## TiVGe [I4/mmm], -0.5% uniaxial strain along [100]
DFT-HSE06 results
density of states within about 0.2 eV of the Fermi energy: 0.414 states/eV per atom
elastic strain energy: -0.035 meV per atom
tension-positive uniaxial stress: 0.094 GPa

## cubic Cs4ClBr3 [Pm-3m]
DD-r2SCANH results
calculated E_gap: 7.6 eV